DFT results

At the r2SCAN level, Mg₂PdCuGa₄ (space group Amm2) shows a shear modulus of 40.6 GPa, a Young's modulus of 106 GPa, a Poisson ratio of 0.31, a density of 6.30 g/cm³, a hydrostatic bulk modulus of 90.5 GPa and a universal anisotropy index of 0.42.